Q: What does DFT-r2SCAN give for Pd_{Ni} in NiAl (Cmmm) (biaxial ε_∥ = -2% on (110), 25% Pd)?
A: The density of states within about 0.4 eV of the Fermi level is 0.382 states/eV per atom.

Q: What does DFT-r2SCAN give for a neutral Ag vacancy in Au3Ag (R-3m) (32-atom cell) (remark: doubtful)?
A: The density of states within about 0.4 eV of the Fermi level is 0.333 states/eV per atom.

Task: estimate the DFT-r2SCAN result for IrSn2 (Fm-3m).
Answer: density of states within about 0.4 eV of the Fermi level 0.417 states/eV per atom

Q: What does DFT-r2SCAN give for Ti3TaSi8 (C222)?
A: The density of states within about 0.4 eV of the Fermi level is 0.261 states/eV per atom.

Task: estimate the DFT-PBE result for V_{Pt}^{0} in Mo6PtAl (Pm-3) (32-atom supercell).
Answer: density of states within about 0.4 eV of the Fermi level 0.792 states/eV per atom

Q: What does optB88-vdW give for Ti2W3CN4 (P3m1)?
A: The density of states within about 0.4 eV of the Fermi level is 0.374 states/eV per atom.

Q: What does DFT (LDA) give for B_{P}^{0} in GaBPAs (R3m) (28-atom supercell)?
A: The density of states within about 0.4 eV of the Fermi level is 0.147 states/eV per atom.

Task: estimate the LAK result for a neutral N interstitial in TaNbN2 (P-6m2) (32-atom cell).
Answer: density of states within about 0.4 eV of the Fermi level 0.120 states/eV per atom

Task: estimate the PBE+D3(BJ) result for Re4S3Se2Te3 (Cm).
Answer: density of states within about 0.4 eV of the Fermi level 0.321 states/eV per atom

Task: estimate the DFT-PBEsol result for A15 Nb3Sn (Pm-3n).
Answer: density of states within about 0.4 eV of the Fermi level 1.181 states/eV per atom and highest zone-centre vibration of the computed cell 205.8 cm⁻¹

Task: estimate the WC result for TaNb2Sb (Ama2).
Answer: density of states within about 0.4 eV of the Fermi level 0.551 states/eV per atom

Task: estimate the LAK result for Bi_{Sr} in Sr2CoH6 (Fm-3m) (1/8 substitution).
Answer: density of states within about 0.4 eV of the Fermi level 0.210 states/eV per atom